Computed values

Q: What does r2SCAN meta-GGA give for the YReSi(1 0 1) surface (Pnma, no. 62)?
A: The work function is 2.98 eV.

Task: estimate the r2SCAN meta-GGA result for the Cu2Al3(10-10) surface (P-3m1, no. 164).
Answer: work function 4.51 eV

Q: What does r2SCAN meta-GGA give for the MgOsSi(1 0 0) surface (Pnma, no. 62)?
A: The work function is 3.44 eV.

Q: What does r2SCAN meta-GGA give for the MgPd2Si2(1 0 1) surface (I4/mmm, no. 139)?
A: The work function is 4.20 eV.

Task: estimate the r2SCAN+rVV10 result for the body-centered cubic K(1 1 0) surface.
Answer: work function 2.43 eV
When it is measured, the work function is 2.39 eV (single crystal, (110) face).

Task: estimate the r2SCAN meta-GGA result for the (102) surface of Zr3Cd (P4/mmm).
Answer: work function 4.20 eV

Q: What does r2SCAN meta-GGA give for the ScMgIn(11-20) surface (P3m1, no. 156)?
A: The work function is 3.93 eV.

Q: What does r2SCAN meta-GGA give for the (11-20) surface of Pd2Al2Si (P-3m1)?
A: The work function is 4.80 eV.

Task: estimate the r2SCAN meta-GGA result for the Zr3Zn(1 1 1) surface (Pm-3m, no. 221).
Answer: work function 4.00 eV

Task: estimate the r2SCAN meta-GGA result for the B2 ZrZn(2 1 1) surface.
Answer: work function 3.78 eV

Q: What does r2SCAN meta-GGA give for the (100) surface of LaMgAl (Imma)?
A: The work function is 3.76 eV.

Task: estimate the r2SCAN meta-GGA result for the (321) surface of Nb (Im-3m).
Answer: work function 4.08 eV
When Nb (Im-3m) is measured, the work function is 4.01 eV (wire, thermionic emission).

Task: estimate the r2SCAN meta-GGA result for the NbNiIr(1 1 0) surface (Imm2, no. 44) (NSP calculation).
Answer: work function 4.65 eV

Task: estimate the r2SCAN meta-GGA result for the YMoC2(1 0 1) surface (Pnma, no. 62).
Answer: work function 2.64 eV

Q: What does r2SCAN meta-GGA give for the B2 RuAl(2 1 0) surface (Pm-3m, no. 221)?
A: The work function is 4.36 eV.

Task: estimate the r2SCAN meta-GGA result for the AuCu3-type LuPd3(1 1 1) surface.
Answer: work function 4.21 eV

Q: What does r2SCAN meta-GGA give for the YB6(1 1 1) surface (Pm-3m, no. 221)?
A: The work function is 4.17 eV.
Measurements on YB6 (Pm-3m) find a work function of 2.2 eV (apparent (Richardson) work function, thermionic emission).

Task: estimate the r2SCAN meta-GGA result for the (103) surface of LuPd2Si2 (I4/mmm).
Answer: work function 4.25 eV

Q: What does r2SCAN meta-GGA give for the HfZn(2 1 1) surface (Pm-3m, no. 221)?
A: The work function is 3.89 eV.

Task: estimate the r2SCAN meta-GGA result for the YTa4C5(0 0 1) surface (I4/m, no. 87).
Answer: work function 3.03 eV

Task: estimate the r2SCAN meta-GGA result for the (10-11) surface of MgPd2Al2 (P-3m1).
Answer: work function 3.64 eV

Q: What does r2SCAN meta-GGA give for the ScMgTl(21-30) surface (P63/mmc, no. 194)?
A: The work function is 4.01 eV.

Q: What does r2SCAN meta-GGA give for the (211) surface of NbTc (Pm-3m)?
A: The work function is 3.79 eV.

Task: estimate the r2SCAN meta-GGA result for the VZn(0 0 1) surface (P4/nmm, no. 129).
Answer: work function 4.38 eV